Calculated properties

r2SCAN predicts that hexagonal In₄LaMg₆ (No. 187) has a worst-axis resistivity scaling figure of merit ρ_0 × λ of 27.7 ×10⁻¹⁶ Ω m².
r2SCAN predicts that orthorhombic Cr₅Pt₃ (No. 65) has a CIE L* of 78, an a* value of 0.00, a CIE 1976 b* coordinate of -5 and a C* (CIELAB color) of 5.
r2SCAN gives monoclinic ClLuO₄W (No. 12) a NN W–O separation of 1.75 Å, a NN Lu–O separation of 2.23 Å and a NN Lu–Cl separation of 2.66 Å.
r2SCAN gives orthorhombic GaRhTi₆ (No. 38) a formation energy per atom of -0.3 eV per atom.